Simulation summary

crystal & space group & theory & remark & directionally averaged hole effective mass (harmonic mean) [m_e] \\
\hline
triclinic copper niobate & P$\bar{1}$, #2 & r2SCAN+D3(BJ) & not the ground state; doubtful & 1.270 \\
cubic H$_{8}$N$_{2}$ClF & F$\bar{4}$3m, #216 & MS2 & - & 2.136 \\
Sr8Bi3SbO2 & Amm2 & r²SCAN & - & 0.267 \\
orthorhombic Na$_{2}$CsH$_{3}$ & Immm, #71 & BLYP+SOC & - & 1.182 \\